DFT results

PBEsol gives a (100)-oriented tetragonal PdRuLaSi$_{2}$ surface (#119) (10.3 Å slab) a near-Fermi-level density of states (DOS, window half-width ≈ 0.2 eV) of 0.523 states/eV per atom. AM05 gives a neutral In-site vacancy ($\mathrm{V_{In}}$) (site 5 of 7) in monoclinic ordered In$_{0.875}$Ga$_{0.125}$P$_{0.875}$Sb$_{0.125}$ (#8) (32-atom supercell) (remark: doubtful: the moment doesn't fit the electron count, so bands are partly filled on this k-mesh) a cell spin magnetic moment of 1.556 Bohr magnetons and a largest local magnetic moment (spin contribution) of 0.202 Bohr magnetons. GAM gives monoclinic ordered Sb$_{2}$SSe$_{0.5}$Te$_{1.5}$ (#8) a hole conductivity effective mass (directional harmonic mean) of 0.287 m₀. r2SCAN predicts that Ir at the Hf position ($\mathrm{Ir_{Hf}}$) in tetragonal hafnium germanate (#88) (1 of 10 replaced) (remark: doubtful: two programs disagree under PBEsol) has a ΔE$_{sub}$ of 11.73 eV. r2SCAN gives Zn at the Pt position ($\mathrm{Zn_{Pt}}$) in monoclinic Pd$_{2}$PtRu$_{3}$Si$_{3}$ (#6) (1 of 4 replaced) a near-Fermi-level density of states (DOS, window half-width ≈ 0.4 eV) of 0.655 states/eV per atom. optB88-vdW gives Br at the Se position ($\mathrm{Br_{Se}}$) in chalcopyrite copper aluminium diselenide (#122) (1 of 16 replaced) a theoretical maximum gap around the Fermi energy of 0.807 eV and a theoretical E$_{LUMO}$ − E$_{HOMO}$ of 0.000 eV. Measurements on undoped CuAlSe2 (I-42d) find a band gap of 2.72 eV (298 K, direct). r²SCAN+D3(BJ) predicts that Cl at the I position ($\mathrm{Cl_{I}}$) (site 2 of 2) in a sheet of Bi$_{2}$SSeI$_{2}$ (1 of 12 replaced) (remark: doubtful: it includes the strain energy of another functional's geometry) has a ΔE$_{sub}$ of -0.52 eV. r2SCAN predicts that a neutral Zn-site vacancy ($\mathrm{V_{Zn}}$) in monoclinic ZnLaF$_{5}$ (#15) (supercell size: 28 atoms, reference: pure elements) has a defect formation energy of 9.14 eV. LDA predicts that a neutral Zn vacancy (site 2 of 2) in NiCu7Zn4 (P-1) (24-atom cell, from the pure elements) (remark: doubtful: it includes the strain energy of another functional's geometry) has a defect formation energy of 1.58 eV. HSE06 predicts that a (100)-oriented tetragonal CaB$_{2}$C$_{2}$ surface (#140) (5.3 Å slab) has a theoretical bandgap energy of 2.64 eV. optB88-vdW gives Zr3IrRh2Zn3 (P-62m) a near-Fermi-level density of states (DOS, window half-width ≈ 0.2 eV) of 0.798 states/eV per atom. SG4 predicts that a (001)-oriented orthorhombic Y$_{2}$Mg surface (#63) (8.1 Å slab) has a near-Fermi-level density of states (DOS, window half-width ≈ 0.2 eV) of 1.581 states/eV per atom. r²SCAN+SOC gives a (100)-oriented orthorhombic GaRuMg surface (#38) (10.5 Å slab) an electron work function of 4.26 eV. HSE06 gives a neutral Zr-on-Pd antisite ($\mathrm{Zr_{Pd}}$) in tetragonal PdZr$_{2}$S$_{4}$ (#141) (supercell size: 28 atoms, reference: pure elements) (remark: doubtful: it includes the strain energy of another functional's geometry) a defect formation energy of -0.47 eV. PBEsol predicts that a (0001)-oriented hexagonal Bi$_{3}$Au$_{2}$ surface (#194) (20.0 Å slab) has a near-Fermi-level density of states (DOS, window half-width ≈ 0.2 eV) of 0.551 states/eV per atom. PET-OMAD-S (machine-learned potential) gives tetragonal PdRh$_{4}$V$_{5}$ (#123) an E$_{form}$ of -0.35 eV atom⁻¹. OFR2 gives the (001) surface of AgZn4 (Immm) (13.6 Å film) (remark: doubtful: it includes the strain energy of another functional's geometry) a surface formation energy of 1.21 J m-2. r2SCAN predicts that a (111)-oriented cubic WNb surface (#227) (14.8 Å slab) has an electron work function of 3.58 eV. HSE03 gives orthorhombic Sn$_{4}$AuAg$_{11}$ (#47) (intermediate pair configuration) (remark: doubtful: it includes the strain energy of another functional's geometry) a pair binding energy (negative = bound) of -0.020 eV. HSE06+D3 predicts that a two-dimensional crystal of monoclinic ordered Hf$_{0.6}$Zr$_{0.4}$S$_{0.2}$Se$_{1.8}$ (#8) (2-layer stack) has a theoretical bandgap energy of 1.21 eV. HSE06 gives SrSnSeS (Cm) an E$_{form}$ of -1.34 eV atom⁻¹. BLYP gives a (101)-oriented tetragonal rubidium hexaiodopalladate surface (#87) (12.7 Å slab) a theoretical bandgap energy of 0.39 eV. r²SCAN+rVV10 gives Na at the Bi position ($\mathrm{Na_{Bi}}$) in skippenite (Bi$_{2}$Se$_{2}$Te) (1 of 14 replaced) a cell length a of 4.223 Å, a c-axis length of 29.63 Å, a ⟨d⟩ from the doped site to its 6 NNs of 3.106 Å and a relative change in mean atomic volume of -1.708 %. AM05 predicts that a (11$\bar{2}$0)-oriented trigonal Ga$_{3}$AuSc$_{2}$ surface (#156) (6.5 Å slab) (remark: doubtful: it includes the strain energy of another functional's geometry) has a surface formation energy of 1.52 J m-2. PBEsol predicts that a neutral Te vacancy in MgPd7Te2 (I4/mmm) (30-atom cell, from the pure elements) has a defect formation energy of 2.85 eV. PBEsol predicts that a neutral P-on-As antisite ($\mathrm{P_{As}}$) in hexagonal NiZr$_{2}$AsP (#194) (supercell size: 30 atoms, reference: pure elements) has a defect formation energy of -0.67 eV. r²SCAN+rVV10 gives the (100) surface of AgCd2AlO4 (I-42m) (10.1 Å film) a CBM depth below vacuum of 5.98 eV. r2SCAN gives a neutral O-site vacancy ($\mathrm{V_{O}}$) in orthorhombic NiSbO$_{2}$ (#20) (32-atom supercell) a near-Fermi-level density of states (DOS, window half-width ≈ 0.4 eV) of 0.159 states/eV per atom, a near-E$_{F}$ spin polarization of -31.39 %, a cell spin magnetic moment of 6.776 Bohr magnetons and a largest local magnetic moment (spin contribution) of 1.119 Bohr magnetons. PBEsol0 gives CsRbH2 (Cmmm) (under +1.2% of biaxial strain in the (110) plane) a theoretical maximum gap around the Fermi energy of 3.979 eV and a theoretical E$_{LUMO}$ − E$_{HOMO}$ of 3.979 eV. HSE06 gives orthorhombic TiTaZr$_{2}$O$_{8}$ (#21) a net magnetic moment μ of 0.08 μB per atom. PBEsol predicts that tetragonal CuHfSc (#107) (remark: without LO-TO splitting) has a maximum zone-center phonon frequency (no LO-TO splitting) of 196 cm-1. r2SCAN predicts that Au at the Ni position ($\mathrm{Au_{Ni}}$) (6-fold site) in hexagonal Mo$_{3}$Ni$_{2}$O$_{8}$ (#186) (1 of 4 replaced) (remark: doubtful: the moment doesn't fit the electron count, so bands are partly filled on this k-mesh) has a cell spin magnetic moment of 6.36 Bohr magnetons and a largest local magnetic moment (spin contribution) of 1.658 Bohr magnetons.